Calculated properties

low-density a-InGaZnO4 model with ρ = 4.75 g·cm⁻³, Ga atom (bonded to 4 O; 3.30 Å from the defect) at an O vacancy holding one H (charge -1; as H on metal; the missing O was bonded to 2 In and 1 Zn; nearest metals Zn at 1.8 Å, In at 2.3 Å, In at 2.3 Å, Ga at 3.2 Å and Ga at 3.7 Å) by r2SCAN meta-GGA (remark: such values missed their lab check; a learned potential made the glass; metals trap two of the electrons, and in HSE06 such forms are almost never as stable as charge +1) → gallium-71 quadrupolar coupling C_Q 26.6 MHz, electric-field-gradient (EFG) asymmetry η 0.30
reaction CH3C(C)C(C)CH2* + O* → CH2C(C)C(C)CH2* + OH* on the Ru(0001) surface by rev-vdW-DF2 (remark: this method missed its lab check) → activation energy Ea (reference: reactants adsorbed separately) 1.62 eV
amorphous InGaZnO_x (In/Ga/Zn molar ratio 4/2/3), O atom (bonded to 2 In, 1 Ga and 1 Zn; 2.60 Å from the defect) at interstitial H (charge -1; as H on metal; nearest metals In at 1.8 Å, Zn at 1.8 Å, Ga at 2.8 Å, In at 2.9 Å and Zn at 3.0 Å) by HSE06 on r²SCAN geometries (remark: such values missed their lab check; a learned potential made the glass; usually not the lowest form at this charge) → electric quadrupole coupling constant C_Q of the O-17 nucleus 2.59 MHz
α-cristobalite SiO2(101) with 4.9 single silanols per nm², reaction O-H* + Sn(NMe2)4 → O-Sn(NMe2)3* + HNMe2 (first ligand exchange), 1.63 nm² cell by RPBE//r²SCAN+rVV10 (remark: not checked against measurements) → reactant adsorption energy (negative if bound) 0.04 eV, net reaction energy including product desorption, from separated reactants to separated products -0.74 eV, energy change from separated reactants to products still adsorbed on the surface -0.25 eV, desorption energy of the volatile product -0.49 eV